Computed values

Formula  Space group  System  Method  Remark  Result
the aqueous cleavage of the Ge-F bond of [GeF5-F]²⁻ by acid hydrolysis with H3O⁺  -  3 further explicit waters, etchant at 1 mol/L, dissociative path  r2SCAN-D4/SMD//B3LYP-D4  this method missed its lab check; the change with temperature is unreliable  log₁₀(k_TST/s⁻¹) per bond (80 °C, [etchant] = 1 M) 2.4; log₁₀(k_TST/s⁻¹) per bond (160 °C, [etchant] = 1 M) 2.6
bare Ru(0001) versus dried amorphous SiO2, with strained, exposed Si and 1.4 free OH per nm²  -  initial uptake of tricarbonyl(trimethylenemethane)ruthenium after the inhibitor aniline (100 Pa; a full layer wherever it stays), gas-phase precursor at a pressure of 10 Pa  transition-state theory on optB88-vdW//r2SCAN+rVV10 (no better than guessing on published processes)  r2SCAN+rVV10 missed its lab check on sticking probabilities; first steps on ideal surfaces, not a film's selectivity; one patch of a glass that a learned potential made; the limits are for a further step that takes 1 s or no time; the slab has a lower form; this approach missed its lab check on selectivity; uptake on Ru(0001) may be too high; uptake on dried SiO2 may be too high  lower limit of log10 of the uptake rate on Ru(0001) over that on dried SiO2 (250 °C) 8.7; lower limit of log10 of the uptake rate on Ru(0001) over that on dried SiO2 (350 °C) 5.0; upper limit of log10 of the uptake rate on Ru(0001) over that on dried SiO2 (250 °C) 11.4; upper limit of log10 of the uptake rate on Ru(0001) over that on dried SiO2 (350 °C) 10.1
bare Mo(110) slab  -  reaction Mo(NtBu)2(NMe2)2 → Mo(NtBu)(NMe2)2* + NtBu* (Mo(NtBu)2(NMe2)2 = bis(tert-butylimido)bis(dimethylamido)molybdenum) at a full inhibitor layer of bis(dimethylamino)dimethylsilane (bound by SiMe2(NMe2)2 → SiC6H17N2* + ½ H2; 2.0 per nm²), supercell area 1.54 nm², p_gas = 10 Pa  transition-state theory on rev-vdW-DF2//r2SCAN+rVV10  not checked against measurements; from a constrained structure, not a true saddle; its electronic state is in doubt; the final products' energy is unknown; with estimated vibrations  lg(r_net / s⁻¹) per site, competing pathways excluded, T = 150 °C -74.6; lg(r_net / s⁻¹) per site, competing pathways excluded, T = 250 °C -61.5; lg(r_net / s⁻¹) per site, competing pathways excluded, T = 350 °C -52.7
oxidative addition reaction [Ir(acac)] + CH₃OH → [IrH(CH₃O)(acac)] in the gas phase  -  acac: acetylacetonate  PW6B95-D3(BJ)//ωB97X-D3(BJ)  the same calculation in ωB97M-V missed its lab check on transition metals' reaction enthalpies  heat of reaction ΔH at 298 K -179.7 kJ mol⁻¹
amorphous indium gallium oxide with an atomic In:Ga ratio of 2:1  -  O atom (neighbours Ga at 1.93 Å (which has 5 O), In at 2.27 Å (5 O), In at 2.28 Å (7 O), In at 2.34 Å (6 O); H at 1.87 Å; 1.87 Å from the defect) at interstitial H (charge 0; as H on metal; nearest metals In at 2.1 Å, Ga at 2.7 Å, In at 2.8 Å, In at 3.2 Å and Ga at 3.2 Å)  r²SCAN  a learned potential made the glass; the structure isn't a minimum in HSE06; this form is never the stable one in HSE06  ¹⁷O isotropic hfcc -102 MHz; ¹⁷O HFC tensor principal value of least magnitude -61.0 MHz; ¹⁷O HFC tensor principal value of intermediate magnitude -62.0 MHz; principal value of A(¹⁷O) with the largest magnitude -184 MHz
hafnium zirconate  Pc  Al_{Hf}-V_{O} pair, polar orthorhombic phase, Hf and Zr in alternate (001) planes, charge +2, spin 1/2, on the O site with 2 Hf and 2 Zr at a mean 2.19 Å, about C1 symmetry, nucleus: Hf with 7 O at 2.05 to 2.29 Å, 3.75 Å from the atom with the most spin  r2SCAN on HSE06 geometries  the isotropic part lacks core polarization  isotropic hyperfine coupling constant of ¹⁷⁷Hf -7.69 MHz; b(¹⁷⁷Hf) in A∥ = a + 2b 0.26 MHz
W(110) (clean)  -  band of the in-plane vibration of H bonded to three W (mixed with the up-and-down vibration of H bonded to three W; the higher in wavenumber of 2 such; one mode per cell) at the reacting site before the step Cl* + H* → HCl (earlier: HCl dissociates at a bond to H), supercell cross-section 1.1 nm²  GGA-PBEsol  not checked against measurements  IR intensity per cell with the field normal to the surface 0.1 km/mol
Ir(CH₂CHCH₂)₂ adsorbed on CH₃C-precovered Ir(111) with 3.7 CH₃C per nm²  -  cell cross-section 1.61 nm^2  r2SCAN+rVV10//rev-vdW-DF2  the same calculation in rev-vdW-DF2 missed its lab check on clean surfaces; the clean surface's cell may differ in width  ΔΔE_ads vs. clean surface (positive = weaker binding) 0.87 eV
the reaction Al(C2H5)* + H* → Al* + C2H6* on Al-terminated RuAl(100)  -  -  harmonic transition-state theory on optB88-vdW//rev-vdW-DF2  the same calculation in rev-vdW-DF2 missed its lab check on barriers  lg(k_rev/s⁻¹) at 300 °C, site-normalised, unit coverages -2.0
complex of one oxygen vacancy and 2 hydrogen atoms near the a-Al₂O₃/a-InGa₃Zn₂O₈ interface  -  5.2 Å from interface 1 on the amorphous Al₂O₃ side  HISS  one site in one model; one charge is only metastable; the same calculation in HSE06 missed its lab check  thermodynamic charge-state transition energy (+2/+1) measured from the valence band top of amorphous InGa₃Zn₂O₈ 6.50 eV; thermodynamic charge-state transition energy (+2/0) measured from the valence band top of amorphous InGa₃Zn₂O₈ 4.57 eV
Nb₄V₂Si₅  Ibam  r2SCAN-relaxed structure, c < a < b  HSE  -  product of bulk resistivity and electron mean free path for current along a, with constant mean free path 18.2 ×10⁻¹⁶ Ω m²; ρλ along the b axis at constant λ 32.1 ×10⁻¹⁶ Ω m²; (ρ₀λ)_c, constant mean free path 15.5 ×10⁻¹⁶ Ω m²; ρ·λ (constant-MFP model, with ρ taken as 3/Tr σ) 19.9 ×10⁻¹⁶ Ω m²
CHCHCHC adsorbed on the Si-terminated HfSi(210) surface (b < c < a)  -  -  optB88-vdW//rev-vdW-DF2  the same calculation in rev-vdW-DF2 missed its lab check  ΔEf [CH₄(g)/H₂(g) reference] 4.08 eV
aqueous conversion of [ZnF2(OH)(H2O)]⁻ (tetrahedral, singlet) to [ZnF2(OH)]⁻ (trigonal planar, singlet)  -  H₂O(l) used to balance the equation  r2SCAN-D4/SMD//B3LYP-D4 with no outer waters  not checked against measurements  standard Gibbs energy change at 25 °C 19.6 kJ mol⁻¹
free-standing (101) slab of polar orthorhombic (Pca21) HfO₂ with 8 cation layers  -  [001] polar axis, 1×2 in-plane cell, 1 OH⁻ per 73 Å² cell bound to the positive side, each balanced by one H⁺ bound to the negative side  r2SCAN+rVV10  not checked against measurements  cation interlayer distance d_7,8, counted from the positive polar face 1.608 Å
zinc blende gallium(III) arsenide  -  N_{As}, neutral charge state  GGA-PBEsol  -  isotropic on-site force constant of N 10.9 eV/Å²
the aqueous equilibrium [V(H2O)6]³⁺ + Cl⁻ ⇌ [VCl(H2O)5]²⁺ + H2O  -  -  PBE0-D3(BJ)/SMD//B3LYP-D4 with no outer waters  the same calculation in ωB97M-V/SMD missed its lab check; the method's mean absolute error on like measurements is 8.8 log units  common logarithm of the equilibrium binding constant at 25 °C 12.1